DFT-PBEsol run on orthorhombic CoNiGeSi in Pmmm, no. 47, P = 9 GPa finished: longest Ge–X distance (X = first-shell neighbor) = 2.428 Å, relative volume variation = -4.083 %
DFT-PBEsol run on monoclinic TiVO₄ in Pc, no. 7, (010)-plane biaxial strain: +3% (remark: doubtful: the average over energy may be far from the value at the Fermi level itself, and can even change the other way) finished: degree of spin polarisation around E_F = 84.47 %
PET-OMat-S (machine-learned potential) run on rhombohedral Cd₂PF in R3̄m, no. 166, P = 5 GPa finished: mean atomic volume = 16 Å³ per atom
PBE+D3(BJ) run on monoclinic CaCdCl₄ in P2/m, no. 10 (remark: without LO-TO splitting) finished: ω_max(Γ) = 262 1/cm
PET-OMat-S+D3(BJ) (machine-learned potential) run on monoclinic BiNbCl₈ in C2/m, no. 12 finished: bulk modulus = 12 GPa
PBE+D3(BJ) run on hexagonal AlB₅N₆ in P6̄2m, no. 189 finished: mean atomic volume = 10 Å³ per atom
DFT-PBEsol run on PtNi3Al4 in P4/mmm, -4.5% uniaxial strain along [110], other dimensions held finished: electronic density of states near the Fermi level (within about 0.2 eV) = 0.409 states/eV per atom, E(ε) − E(0) = 27.52 meV/atom, applied uniaxial stress (σ > 0 for tension) = -15.86 GPa
HSE06@PBE run on orthorhombic Na₄Au₂SbAs in Amm2, no. 38 finished: computed E_g (direct) = 0.735 eV